SrAg₂Zn (space group R3m) by LDA → lowest optical phonon at the zone centre (negative if imaginary) 67.69 cm⁻¹
V₃C₂Si (space group P6₃/mmc), neutral missing vanadium atom (6-fold site), cell size N_atoms = 48 by HSE06 → density of states within about 0.4 eV of the Fermi level 0.459 states/eV per atom
Sr₃V₂O₅H₂ (space group Immm), N-for-O substitution (site 1 of 3), x_N = 10% by r2SCAN (remark: not the ground state) → density of states within about 0.4 eV of the Fermi level 0.157 states/eV per atom, spin polarisation near the Fermi level 99.01 %, net spin moment of the cell 7 μB, largest spin moment on one atom 1.378 μB
(112̄0)-oriented LaAuZnAs₂ surface (space group P3m1), 6.5 Å thick film by r2SCAN → electron affinity 3.47 eV
(010)-oriented In₅PAsSb₃ surface (space group Imm2), 4.5 Å thick film by HSE06 → theoretical smallest direct gap 1.409 eV
Li₅HF₄ (space group R3̄m), Zn-for-Li substitution (site 2 of 3), 1 in every 20 substituted by r²SCAN+D3(BJ)-ATM → substitution energy 4.01 eV
tantalum pentoxide (space group Pmmn), C-for-O substitution (site 3 of 3), x_C = 5% by r2SCAN → net spin moment of the cell 0.000 μB, largest spin moment on one atom 0.027 μB
Mn8Si (space group I4/mmm), (110) surface, 5.2 Å film by PBEsol+DMFT → theoretical band gap 0.00 eV
Pb₂SnSeTe₂ (space group P3m1) by HISS+SOC → theoretical smallest direct gap 0.217 eV
(100)-oriented Mg₂TaN₃ surface (space group Cmc2₁), 5.1 Å thick film by PBEsol → electron affinity 2.31 eV
(112̄0)-oriented NiAl₆ surface (space group R3̄), 11.0 Å thick film by r2SCAN → density of states within about 0.2 eV of the Fermi level 0.363 states/eV per atom
Y₅SbBi₄ (space group Immm), neutral missing Bi atom (site 1 of 2), cell size N_atoms = 30 by PBEsol → density of states within about 0.4 eV of the Fermi level 0.270 states/eV per atom
YRh₂B₂C, (100) slab, ~8 Å thick, outermost Rh replaced by Cu by PBEsol → net moment 0.02 μB/atom
(001)-oriented La₂In surface (space group Pnma), 4.9 Å thick film by HSE06 → density of states within about 0.2 eV of the Fermi level 0.917 states/eV per atom
MgSnZn2O4 (space group Cm) by HSE06 → theoretical widest gap near the Fermi level 2.343 eV, theoretical gap between filled and empty levels 2.343 eV
Ca₂MgS₃ (space group P3̄m1) by r2SCAN → volume 21.2 Å³/atom